Computed values

| Formula | Space group | Case | Functional | Remark | Result |
|---|---|---|---|---|---|
| orthorhombic YCoNi | Imma, orthorhombic | (101) surface | r²SCAN | - | workfunction 2.9 eV |
| tetragonal Be2PbSiP4 | I-4, tetragonal | - | r2SCAN+rVV10 | - | calculated electronic band gap 0.2 eV |
| orthorhombic trizinc divanadate | Cmce, orthorhombic | ion: H, by: interstitial, directions: 3 | a learned potential (on structures that it relaxed and DFT didn't) | - | 3D migration barrier of interstitial H (machine-learning potential) 0.903 eV |
| orthorhombic Ta4Mo3Ir | Pmmm, orthorhombic | (001) surface | RPBE | - | RPBE adsorption energy of H -0.767 eV |
| rhombohedral Ba3In(BO3)3 | R-3, rhombohedral | - | HSE | - | calculated minimum direct energy gap 5.62 eV |
| fergusonite lutetium orthoniobate | - | Cr_Lu center | the study of a defect (r2SCAN, against HSE06's band edges) | - | defect formation energy (DFE) with EF at the center of the band gap, under defect-favoring growth conditions 1.33 eV |
| tetragonal FeCrTeO6 | P4_2nm, tetragonal | - | r²SCAN | - | maximum on-site magnetic moment 3.90 μB; net magnetization 0.24 T; E(lowest non-FM order) − E(FM) -75 meV per magnetic atom |
| Tl2Ti4SbO4(PO4)5 | C2 | - | HSE | - | calculated electronic band gap 4.1 eV |
| wurtzite BP | P63mc | C on B's site | a hydrogen-like model (on r2SCAN's band mass) | a hydrogen-like estimate | HSE06 donor charge transition level below the conduction band minimum 0.06 eV; HSE06 depth of the defect's deepest level from the nearer band edge 0.06 eV |
| ZnIn2GeO6 | R3 | - | r²SCAN | - | density ρ 6.87 g/cm³; decomposition energy (negative if stable) 45 meV atom⁻¹; cohesive energy (E_coh) 4.46 eV/atom |
| orthorhombic La2CoO4 | - | ion: O, by: vacancy, directions: 3 | a search for hops corrected in HSE06 (with a learned potential, which alone relaxed some or all structures) | here with no correction for the supercell's size | HSE06 migration energy for three-dimensional vacancy-mediated O diffusion 1.22 eV |
| ferrobustamite (Ca5FeSi6O18) | - | - | r²SCAN | the magnetic order is undecided | net magnetization 0.1 μ_B/atom |
| orthorhombic HfTa2Si6 | C222, orthorhombic | - | r²SCAN | - | B0 178 GPa |
| hexagonal ScHf2B6 | P6/mmm, hexagonal | (11-21) surface, sites: 2 | RPA, on RPBE's structures | - | CO adsorption energy (RPA) -1.03 eV |
| orthorhombic ZrTiIr | Pnma, orthorhombic | (102) surface | r²SCAN | - | surface energy 2.1 J m⁻² |
| tetragonal LaAgSb2 | P4/nmm, tetragonal | - | r²SCAN | - | enthalpy of formation -0.9 eV/atom |
| tetragonal Ca4As2Se | I-42d, tetragonal | (213) surface | r²SCAN | - | surface energy 0.8 J m⁻² |
| rhombohedral Sc2N | R-3m, rhombohedral | (0001) surface | the study of adsorption in HSE06 (starting from r2SCAN's structures) | - | DFT-HSE06 adsorption energy of atomic oxygen -3.76 eV |
| triclinic Ba3AgCr4(PO4)8 | P1, triclinic | - | HSE | the magnetic order is undecided | maximum on-site magnetic moment 1.68 μB; net magnetization 0.13 T; E(lowest non-FM order) − E(FM) 0.0 meV per magnetic atom |
| MgZr2O5 | Cmcm | - | r2SCAN, Reuss's bound at 300 K | - | r2SCAN Reuss-averaged bulk modulus at 300 K 148.1 GPa |
| orthorhombic Sc5AsS4 | Immm, orthorhombic | - | r²SCAN | - | shear modulus G 61 GPa; elastic modulus 153 GPa |
| tetragonal PbZr2O2 | I4/mmm, tetragonal | - | r2SCAN+rVV10 | - | enthalpy of formation -2.3 eV/atom |
| tetragonal Na2MgGeO4 | I-4, tetragonal | - | r²SCAN | - | mean atomic volume 13 Å³/atom |
| triclinic La2W2O9 | - | - | DD-r2SCANH with spin-orbit coupling | - | DD-r2SCANH minimum direct gap minus fundamental gap 0.00 eV |